Calculations on the band of the Si-O stretch of O bonded to Hf and Si (mixed with the symmetric N-C stretch of CH3 bonded to N; the lower in wavenumber of 2 such; one mode per cell) at the reacting site after the step Hf-O-H* + SiH(NMe2)3 → Hf-O-SiH(NMe2)2* + HNMe2 (earlier: HfCl4 binds at O-H and loses Cl as HCl, then H2O replaces the grafted group's Cl with OH, releasing HCl (three times)) on α-cristobalite SiO2(101) surface with 4.9 single silanol groups per nm² (1.6 nm² cell) with GGA-PBEsol (remark: the product may have lower forms) yield a mean length of the stretching bonds of 1.637 Å.